Calculated properties

Within LAK on r2SCAN geometries, an O atom (bonded to 2 Ga and 2 Zn; 3.45 Å from the defect) at interstitial H (charge -1; as a hydroxyl; nearest metals Ga at 2.6 Å, Ga at 2.6 Å, Zn at 3.1 Å, Zn at 3.1 Å and Zn at 3.2 Å) in InGaZnO4 (amorphous, quench rate = 3 K/ps) (remark: such values missed their lab check; a learned potential made the glass; metals trap two of the electrons, and in HSE06 such forms are almost never as stable as charge +1; includes a lasting rearrangement of the glass) is found to have a ¹⁷O C_Q of 2.71 MHz.
Within LAK on r2SCAN geometries, an O atom (bonded to 2 In and 2 Zn; 3.10 Å from the defect) at interstitial H (charge -1; as H on metal; nearest metals Zn at 1.7 Å, In at 1.8 Å, Zn at 2.5 Å, In at 2.8 Å and Zn at 3.3 Å) in a-InZnO (In:Zn = 1:1) (remark: such values missed their lab check; a learned potential made the glass; usually not the lowest form at this charge) is found to have a ¹⁷O C_Q of -1.96 MHz.